Computed values

compound & space group & case & method & remark & result & experiment \\
\hline
rhombohedral Bi$_2$Se$_3$ & R$\bar{3}$m, rhombohedral & two-dimensional (2D) nanosheet, 3L & PBE+D3(BJ) & - & harmonic average of the effective mass of holes over crystal directions 2.586 mₑ & - \\
NiCuAl & Imm2 & (010) surface, 8.3 Å film & AM05 & - & work function Φ 4.10 eV & - \\
PdPtSn$_8$(100) surface & C222, orthorhombic & film thickness 9.6 Å & DFT (PBE) & - & DOS near E$_F$ (about ±0.2 eV) 0.423 states/eV per atom & - \\
NbW$_2$CN$_2$ & C2, monoclinic & - & DFT (PBEsol) & - & DOS near E$_F$ (about ±0.4 eV) 0.277 states/eV per atom & - \\
InCu3O2 & R-3m & (0001) surface, 13.1 Å film & DFT (PBEsol) & doubtful: it includes the strain energy of another functional's geometry & γ$_{surf}$ 0.13 J/m2 & - \\
ScInN$_2$ & P4/mmm, tetragonal & - & DFT (PBE) & - & m$_e$* 0.09 mₑ & - \\
TcO$_2$(010) surface & P2$_1$/c, monoclinic & film thickness 7.1 Å & r2SCAN meta-GGA & - & DOS near E$_F$ (about ±0.2 eV) 0.557 states/eV per atom & - \\
GaAl3O6 & R3 & Sn substituting for Al (site 2 of 3), 8.33% Sn & DFT (PBEsol) & - & unit-cell parameter a 4.904 Å; c 13.18 Å; doped-site bond distance d$_{avg}$, averaged over the 6 nearest neighbours 2.171 Å; volumetric strain based on volume per atom 3.463 % & - \\
ScGe$_2$SbS$_5$ & P3m1, trigonal & two-dimensional (2D) nanosheet, 2L & HSE06 hybrid DFT & doubtful: the step to a band edge, which was taken from another method's bands, may not hold here & calculated energy band gap 0.00 eV & - \\
TlTiPSe$_5$ & C2/m, monoclinic & - & PET-OMAD-S (machine-learned potential) & - & average volume per atom 26.4 Å^3/atom & - \\
LiInO$_2$(11$\bar{2}$0) surface & R$\bar{3}$m, rhombohedral & film thickness 7.9 Å & DFT (PBEsol) & - & γ$_{surf}$ 1.45 J/m2 & - \\
ScInAlN$_3$ & P$\bar{3}$m1, trigonal & neutral scandium vacancy (V$_{\mathrm{Sc}}$), periodic cell with 48 atoms & r2SCAN meta-GGA & - & mean radial shift ⟨Δr⟩ of the defect's first neighbours (negative if inward) 0.105 Å; maximum host-atom displacement 0.123 Å & - \\
AlInN$_2$ & Cm, monoclinic & - & DFT (PBE) & - & average volume per atom 13.0 Å^3/atom & - \\
Ca$_2$Zn$_2$S$_3$Se(11$\bar{2}$0) surface & P3m1, trigonal & film thickness 6.3 Å & r2SCAN meta-GGA & - & electron affinity 2.56 eV & - \\
thortveitite-type In$_2$Ge$_2$O$_7$ & C2/m, monoclinic & - & HSE06@PBE & - & calculated E$_g$ (direct) 3.440 eV & band gap 4.43 eV \\
MgO & Fm-3m & P substituting for O, 1 in 16 & r2SCAN meta-GGA & - & total magnetic moment per cell 1 Bohr magnetons; largest atomic spin magnetic moment 0.316 Bohr magnetons & - \\
MgZnTe$_2$(11$\bar{2}$0) surface & P3m1, trigonal & film thickness 6.6 Å & PBE+D3 & - & γ$_{surf}$ 0.44 J/m2 & - \\
BeTe(110) surface & F$\bar{4}$3m, cubic & film thickness 13.9 Å & DFT (PBEsol) & - & electron affinity 3.85 eV & - \\
GaBAl$_6$N$_8$ & Cm, monoclinic & - & DFT (PBE) & - & m$_e$* 0.31 mₑ & - \\
Mg$_3$SSe$_2$(100) surface & I$\bar{4}$m2, tetragonal & film thickness 6.2 Å & r2SCAN meta-GGA & - & E$_{vac}$ − E$_{VBM}$ 6.12 eV & - \\
Zn$_3$TeO$_2$ & Cmc2$_1$, orthorhombic & - & MACE-MPA-0 (machine-learned potential) & - & Debye temperature from elastic constants 280.1 K & - \\
CaInAlO$_4$ & R3m, rhombohedral & - & MACE-MPA-0 (machine-learned potential) & - & E$_{form}$ -2.53 eV per atom & - \\
Pb$_2$SSe(110) surface & P4mm, tetragonal & film thickness 18.4 Å & HSE06 hybrid DFT & - & E$_{vac}$ − E$_{VBM}$ 4.69 eV & - \\
Pb3Se2Te & C2/m & I substituting for Se, 1 in 10 & DFT (PBE) & - & unit-cell parameter a 7.851 Å; b-axis length 13.49 Å; c 4.507 Å; doped-site bond distance d$_{avg}$, averaged over the 6 nearest neighbours 3.432 Å; volumetric strain based on volume per atom 1.937 % & - \\